Simulation summary

Ta12W in R-3m was studied in r²SCAN, where its plasma energy equals 2.51 eV, its root mean square (RMS) electron velocity on the Fermi surface equals 2.85 ×10⁵ m/s, its ρ_0 × λ equals 25.5 ×10⁻¹⁶ Ω m², its minimum plasma frequency equals 2.11 eV, its ω_p,max equals 2.69 eV and its resistivity–mean free path product along the best axis equals 24.5 ×10⁻¹⁶ Ω m². Within r2SCAN+rVV10, C14H14CdCl2N2O in P-1 is found to have a hull distance of 198 meV per atom, a cohesive energy E_c of 4.81 eV per atom and a mass density of 1.85 g/cm³. Within r²SCAN, tetragonal Ag4AsSe5 in I4, #79 is found to have an enthalpy of formation of -0.1 eV per atom. ScNi3B2 in Imma was studied in r²SCAN, where its optical absorption per unit volume of a small spherical particle in water between 400 and 700 nm equals 16 μm²/μm³ and its optical absorption per unit volume of a small spherical particle in water between 700 and 1350 nm equals 6.0 μm²/μm³. Within r²SCAN, monoclinic RbLuS2O8 in P2/c, #13 is found to have a S 3p PDOS per atom integrated over occupied states of 1.2, an occupied S 3p band centre relative to the VBM of -6.00 eV, an O 2p PDOS per atom integrated over occupied states of 4.9 and an occupied O 2p band centre relative to the VBM of -2.71 eV. Within r²SCAN, Li2Ag2ZnF6 in C2/m is found to have a Li–F nearest-neighbor distance of 2.00 Å, a Zn–F nearest-neighbor distance of 2.01 Å and an Ag–F nearest-neighbor distance of 2.43 Å. Within r²SCAN, tetragonal TiZr4Hf2Sc in P4/mmm, #123 is found to have a Zr quadrupolar coupling constant C_Q (absolute value) of 9.48 MHz, a maximum zirconium nuclear quadrupole resonance (NQR) frequency of 2.69 MHz, an EFG V_zz (Ti) of 0.72 ×10²¹ V/m², a quadrupole asymmetry parameter for titanium of 0.00, a Ti quadrupolar coupling constant C_Q (absolute value) of 4.33 MHz and a maximum titanium nuclear quadrupole resonance (NQR) frequency of 0.928 MHz. Within r²SCAN, Mg3IrAg2 in Cmmm is found to have an interband contribution to ε_2 at 3 eV of 10 and an interband contribution to ε_2 at 5 eV of 3.1. Within r2SCAN+rVV10, monoclinic TiRhTe4 in C2/m, #12 (remark: metallic, and in good metals electrons carry most of the heat) is found to have a bulk-to-shear modulus ratio of 2.05, a v_l of 2.73 km/s, a shear sound velocity of 1.48 km/s, a Debye-averaged speed of sound of 1.65 km/s, a T_Debye of 165 K and a theoretical minimum κ_L of 0.35 W/(m·K). triclinic C14H14Mn2N2O16P2 in P-1, #2 was studied in r2SCAN+rVV10, where its ⟨q_Bader⟩(N) equals -1.38 e, its ⟨q_Bader⟩(H) equals 0.36 e, its ⟨q_Bader⟩(Mn) equals 1.60 e, its ⟨q_Bader⟩(C) equals 0.65 e, its ⟨q_Bader⟩(P) equals 3.88 e and its ⟨q_Bader⟩(O) equals -1.39 e. CaSn(SO4)2 in P-3m1 was studied in r²SCAN, where its elastic tensor component C11 equals 96.9 GPa, its elastic tensor component C12 equals 51.8 GPa, its elastic tensor component C13 equals 47.0 GPa, its elastic tensor component C33 equals 102 GPa, its elastic tensor component C44 equals 21.3 GPa and its elastic tensor component C14 equals 15.7 GPa. Within r²SCAN, hexagonal SnLaSr in P6_3/mmc, #194 is found to have a plasma energy of 3.27 eV, a root mean square (RMS) electron velocity on the Fermi surface of 4.23 ×10⁵ m/s, a ρ_0 × λ of 20.3 ×10⁻¹⁶ Ω m², a minimum plasma frequency of 2.66 eV, an ω_p,max of 4.24 eV and a resistivity–mean free path product along the best axis of 11.9 ×10⁻¹⁶ Ω m². orthorhombic SnGaCa4N2 in Amm2, #38 was studied in r²SCAN, where its lightness (L*) equals 73, its color coordinate a* equals 1, its b* value equals 9 and its chroma (C*_ab) equals 9. Within r2SCAN+rVV10, Ge2TeSe in R3m is found to have an effective mass of conduction electrons within the a–b plane of 0.24 m_0 and an effective mass of electrons along the crystallographic c axis of 0.22 m_0. Within r²SCAN, monoclinic Pd2NiY6 in P2_1/c, #14 is found to have an Y–Ni nearest-neighbor distance of 2.65 Å and an Y–Pd nearest-neighbor distance of 2.85 Å. Within r2SCAN+rVV10, HfSiTe in P4/nmm is found to have an optical absorption per unit volume of a small spherical particle in water between 400 and 700 nm of 10 μm²/μm³ and an optical absorption per unit volume of a small spherical particle in water between 700 and 1350 nm of 8.8 μm²/μm³. Within r²SCAN, rhombohedral Zn8Ca3Sr in R3m, #160 is found to have a wavelength of the dip in reflectivity of 540 nm and a dip reflectance of 69 %. Within r²SCAN, Am3NbO6 in P21/c is found to have a calculated electronic band gap of 0.3 eV. Within r²SCAN, MoSi2-type CuHf2 in I4/mmm, #139 is found to have a ⟨V_Bader⟩(Hf) of 17.8 Å^3 and a ⟨V_Bader⟩(Cu) of 18.8 Å^3. Within r²SCAN, Sr2Pd6Ge in C2/m is found to have an elastic tensor component C44 of 25.8 GPa, an elastic tensor component C55 of 39.5 GPa, an elastic tensor component C66 of 39.7 GPa, an elastic tensor component C15 of 6.1 GPa, an elastic tensor component C25 of -2.3 GPa and an elastic tensor component C35 of 3.1 GPa. Within r²SCAN, rhombohedral WNb2Ba4O12 in R3m, #160 is found to have an electron effective mass m* of 1.40 m_0. Within r²SCAN, tetragonal Sn3Ni2Y in I4/mmm, #139 is found to have an Y 4d PDOS per atom integrated over occupied states of 2.1, an Y 4d-band center vs. E_F (occupied states) of -2.39 eV, a Ni 3d PDOS per atom integrated over occupied states of 9.0, a Ni 3d-band center vs. E_F (occupied states) of -1.92 eV, a Sn 5s PDOS per atom integrated over occupied states of 1.4 and a Sn 5s-band center vs. E_F (occupied states) of -7.86 eV. rhombohedral Mg3CdC4O12 in R32, #155 was studied in r²SCAN, where its non-SOC r2SCAN band gap equals 4.48 eV. Within r²SCAN, Sc3Pd4Cu in R-3m is found to have a Sc 3d PDOS at E_F (states/eV/Sc atom) of 0.83, a Pd 4d PDOS at E_F (states/eV/Pd atom) of 0.19 and a Cu 3d PDOS at E_F (states/eV/Cu atom) of 0.13.